Calculated properties

Task: estimate the LAK on r2SCAN geometries result for an H atom (neighbours In at 1.87 Å (which has 5 O), In at 2.09 Å (4 O); nearest O at 2.65 and 2.73 Å) at an O vacancy holding one H (charge 0; as H on metal; the missing O was bonded to 1 In, 1 Ga and 1 Zn; nearest metals In at 1.9 Å, Zn at 2.0 Å, Ga at 2.3 Å, In at 2.8 Å and In at 3.5 Å) in amorphous InGaZnO4 (remark: a learned potential made the glass; it may ionize in a larger cell; this form is never the stable one in HSE06).
Answer: s-orbital spin population in the atom's PAW sphere 0.028 electrons